[DFT-PBEsol] C1 Mg1 N2 (R-3m, No. 166): bulk modulus = 102 GPa
[DFT-PBEsol] Hf1 Pd1 Ru1 Si2 (I-4m2, No. 119): bulk modulus = 201 GPa